DFT results

stibiocolumbite (NbSbO4), H interstitial by DD-RSH-CAM → (0/+1) CTL above the VBM 3.43 eV, (0/+1) CTL below the CBM 0.87 eV, (-1/0) CTL above the VBM 3.87 eV, (-1/0) CTL below the CBM 0.43 eV
sillimanite (Al2SiO5), F substituting for O, 4c site (0.0, 0.25, 0.52) by r2SCAN with HSE06 band edges → (-1/+1) CTL above the VBM 5.30 eV, (-1/+1) CTL below the CBM 1.77 eV
rutile SnO2, Ba substituting for Sn by HSE06 → (-2/-1) CTL above the VBM 1.55 eV, (-2/-1) CTL below the CBM 1.29 eV
tetragonal ZnGa2GeN4 in I-42m, Si substituting for Ga by DD-RSH-CAM → (0/+1) CTL above the VBM 3.41 eV, (0/+1) CTL below the CBM 0.03 eV